Within r²SCAN, BiAlO3 [C2/m, #12] (remark: doubtful: two programs disagree under PBEsol) is found to have a directional harmonic mean hole mass ⟨1/m_h*⟩⁻¹ of 1.777 m_0.
Within optPBE-vdW, TiGeO4 [Cm, #8] is found to have a directional harmonic mean hole mass ⟨1/m_h*⟩⁻¹ of 4.640 m_0.
Within SCC-DFTB+LJ (tight binding), C26H34N4 [P-1, #2] (remark: doubtful) is found to have a directional harmonic mean hole mass ⟨1/m_h*⟩⁻¹ of 5.957 m_0.
Within SCAN+rVV10, B2 quicklime is found to have a directional harmonic mean hole mass ⟨1/m_h*⟩⁻¹ of 0.736 m_0.
tetragonal silicon disulfide [I-42d, #122] (P = 3 GPa) was studied in rSCAN, where its directional harmonic mean hole mass ⟨1/m_h*⟩⁻¹ equals 0.990 m_0.
zirconium germanate [P4/nbm, #125] was studied in r2SCAN+D3(BJ) (remark: doubtful), where its directional harmonic mean hole mass ⟨1/m_h*⟩⁻¹ equals 2.143 m_0.
AlGaN2 [Cm, #8] (-2.4% equibiaxial strain in (001), other strain components zero) was studied in r²SCAN, where its directional harmonic mean hole mass ⟨1/m_h*⟩⁻¹ equals 0.654 m_0, its energy relative to the unstrained structure equals 20.68 meV/atom and its avg. in-plane stress (+ = tension) equals -12.94 GPa.
Within HSE06+D3(BJ), C23H6F10O2S2 [P-1, #2] (P = 1 GPa) (remark: doubtful) is found to have a directional harmonic mean hole mass ⟨1/m_h*⟩⁻¹ of 2.227 m_0.
AuSr2LiO4 [P4/mmm, #123] (+1% equibiaxial strain in (001)) was studied in r²SCAN, where its directional harmonic mean hole mass ⟨1/m_h*⟩⁻¹ equals 1.359 m_0, its energy relative to the unstrained structure equals 2.195 meV/atom and its avg. in-plane stress (+ = tension) equals 2.758 GPa.
Sc3LaO6 [Imm2, #44] (-1% equibiaxial strain in (010)) was studied in GGA-PBEsol, where its directional harmonic mean hole mass ⟨1/m_h*⟩⁻¹ equals 1.038 m_0, its energy relative to the unstrained structure equals 2.764 meV/atom and its avg. in-plane stress (+ = tension) equals -3.383 GPa.
Within LDA, SnSi5C6 [R3, #146] (ε_[0001] = -3%, uniaxial) is found to have a directional harmonic mean hole mass ⟨1/m_h*⟩⁻¹ of 0.699 m_0.
HfSSe [P63mc, #186] was studied in r2SCAN+rVV10, where its directional harmonic mean hole mass ⟨1/m_h*⟩⁻¹ equals 0.336 m_0, its shear modulus (VRH average) equals 23.00 GPa, its Hill-averaged Young's modulus equals 57.06 GPa, its single-crystal elastic constant C11 equals 138.7 GPa and its single-crystal elastic constant C12 equals 28.37 GPa.